Calculated properties

Crystal & Case & Functional & Remark & Initial-state O 1s binding-energy shift (relative to its element's mean in the defect-free film) [eV] & Initial-state O 1s binding-energy shift (relative to the same atom without the defect) [eV] \\
\hline
low-density non-crystalline InGaZnO$_4$ (mass density 5.53 g/cm³) & O atom (bonded to 2 In, 1 Ga and 1 Zn; to 1 In, 1 Ga and 1 Zn without the defect; 2.62 Å from the defect) at interstitial H (charge -1; as a hydroxyl; nearest metals In at 2.5 Å, Ga at 2.5 Å, Ga at 2.6 Å, Zn at 2.6 Å and In at 3.1 Å) & DFT (r2SCAN) & not checked against measurements; a learned potential made the glass; metals trap two of the electrons, and in HSE06 such forms are almost never as stable as charge +1; includes a lasting rearrangement of the glass; without the cell's charged background, about 0.2 eV higher per unit of positive charge; with the core hole its sign may differ & -0.20 & -0.07 \\